Calculated properties

Crystal & Symmetry & Functional & Result \\
\hline
hexagonal lithium iron arsenide & P6$_3$mc, no. 186 & r2SCAN meta-GGA & largest site-resolved magnetic moment 2.97 μB; μ_0M_s 0.00 T; abs((N_↑ − N_↓)/(N_↑ + N_↓)) at E$_F$ 0.0 %; min(E$_{non}$-FM) − E$_{FM}$ -123.6 meV per magnetic atom \\
Mn2Ge3O8 & C2/m & r2SCAN+U & largest site-resolved magnetic moment 4.19 μB; μ_0M_s 0.00 T; min(E$_{non}$-FM) − E$_{FM}$ -3 meV per magnetic atom \\
monoclinic Ra$_3$(O$_2$)F$_4$ & C2/m, no. 12 & r2SCAN+rVV10 & ΔH$_f$ -3.41 eV per atom \\
monoclinic V$_3$As$_4$O$_{15}$ & Cm, no. 8 & r2SCAN+U & ρ 3.97 g cm⁻³; E$_{compound}$ − E$_{competing}$ phases 46 meV/atom \\
cubic Rb$_2$NaYCl$_6$ & Fm-3m, no. 225 & evGW0 from PBE & lowest direct quasiparticle bandgap at the evGW₀ level 8.27 eV \\
monoclinic Lu(OH)Cl$_2$ & C2/m, no. 12 & HSE06 hybrid DFT & calculated VBM–CBM gap 6.71 eV \\
Cr2S3 & Pbcn & DFT (PBE) & magnetic moment per atom 1.20 μB/atom \\
orthorhombic MnFe$_2$O$_2$F$_4$ & Pbcn, no. 60 & r2SCAN+U & calculated direct band gap 2.77 eV \\